Ta2TiCo9 (P-3m1, trigonal), +3% biaxial strain in the (0001) plane, other dimensions held | EAM (force field) (remark: without LO-TO splitting) | highest zone-center phonon 299 cm⁻¹
copper dialuminide (Immm, orthorhombic) | PBEsol (remark: without LO-TO splitting) | highest zone-center phonon 335 cm⁻¹
Ta2Ge3 (I4/mmm, tetragonal) | PET-OMat-S (machine-learned potential) (remark: without LO-TO splitting) | highest zone-center phonon 203 cm⁻¹
CaYPt2 (P4/mmm), -1.5% uniaxial strain along [001] | LDA (remark: without LO-TO splitting) | highest zone-center phonon 258 cm⁻¹
SrPdAu4 (F-43m, cubic) | PBEsol (remark: without LO-TO splitting) | highest zone-center phonon 220 cm⁻¹
Li3BrICl (Cc) | PBEsol (remark: without LO-TO splitting) | highest zone-center phonon 370 cm⁻¹
L12 NbIr3 | PBEsol (remark: without LO-TO splitting) | highest zone-center phonon 174 cm⁻¹
BaAg2PtAu (I4mm, tetragonal) | MACE-MPA-0 (machine-learned potential) (remark: without LO-TO splitting) | highest zone-center phonon 129 cm⁻¹
In4NP2As (R3m, rhombohedral), at 2 GPa | PBEsol (remark: without LO-TO splitting) | highest zone-center phonon 499 cm⁻¹
Mo2P3 (P-6m2, hexagonal), +0.75% biaxial strain in the (0001) plane | PET-MAD-S 1.6 (machine-learned potential) (remark: without LO-TO splitting) | highest zone-center phonon 547 cm⁻¹
Cd3Se2Te (Pmm2, orthorhombic) | PBEsol (remark: without LO-TO splitting) | highest zone-center phonon 188 cm⁻¹
InGa2AlAs4 (R3m, rhombohedral) | r2SCAN (remark: without LO-TO splitting) | highest zone-center phonon 368 cm⁻¹
Au2Cu2SnSb (I4mm, tetragonal), +1% biaxial strain in the (001) plane | r2SCAN (remark: without LO-TO splitting) | highest zone-center phonon 175 cm⁻¹
NiAs-type titanium monosulfide | LDA (remark: without LO-TO splitting) | highest zone-center phonon 372 cm⁻¹
AgGeP (R3m, rhombohedral), on the lattice of AuGeP | PET-OMAD-S (machine-learned potential) (remark: without LO-TO splitting) | highest zone-center phonon 435 cm⁻¹
LiZrRhPb (F-43m, cubic) | PET-OMAD-S+D3(BJ) (machine-learned potential) (remark: without LO-TO splitting) | highest zone-center phonon 381 cm⁻¹